{"formula": "the reaction cyclo[C(C(CH)(CH3))CHCHC(CH2)CHCH]* → cyclo[C(C(C)(CH3))CHCHC(CH2)CHCH]* + H* on Ru(0001)", "xc": "optB88-vdW//rev-vdW-DF2", "remark": "the same calculation in rev-vdW-DF2 missed its lab check", "activation barrier from the adsorbed reactant [eV]": 0.26}